DFT results

r2SCAN+rVV10 run on vacuum-separated Hf₀.₅Zr₀.₅O₂ (001) slab containing 6 cation layers and constructed from the monoclinic structure (space group P21/c), Hf and Zr in alternate planes, 2×1 cell, bare, doped with 1 Ge for Hf per 53 Å² cell, dopants in the second cation layer at the face with the lower vacuum level before doping (remark: not checked against measurements) finished: energy to incorporate germanium from rutile-structured GeO₂ while expelling monoclinic HfO₂ = 0.556 eV per Ge, doping-induced shift in the vacuum-level offset (high-E_vac side minus low-E_vac side, as assigned before doping) = -0.12 eV